DFT results

HSE06 ΔSCF on r²SCAN+rVV10 geometries predicts that a Hf atom (in Cl2HHfO; bonded to O and 2 Cl, and to 3 O of the surface) of the adsorbed product of the step O-HfCl3* + H2O → O-HfCl2(OH)* + HCl (earlier: HfCl4 binds at O-H and loses Cl as HCl) on surface-hydroxylated m-HfO$_{2}$(001) (7.6 OH_br/nm²) (areal coverage of 0.95 per square nanometer) (remark: its lab check passed, but had no case like this; the product may have lower forms; less sure for a transition metal in a compound) has a Hf 4f7/2 CLS relative to the substrate component of 0.52 eV.